Simulation summary

orthorhombic YSc2AlN4 in Cmme, orthorhombic; DFT-PBEsol (remark: doubtful: the gap is so narrow that the bands may be inverted); directionally averaged hole effective mass (harmonic mean): 0.366 m_e
Sn3SiO8 in C2/m, +1% biaxial strain in the (001) plane; DFT (r2SCAN); longest Sn bond length in the first coordination shell: 2.111 Å; out-of-plane strain normal to (001): -1.125 %
rhombohedral ScAl2BiO6 in R3, rhombohedral; DFT-PBE; cell volume per atom: 11 Å³ per atom
monoclinic Si5GeN8 in Pm, monoclinic, -1.5% [100] uniaxial strain; DFT-PBEsol; cell volume per atom: 11 Å³ per atom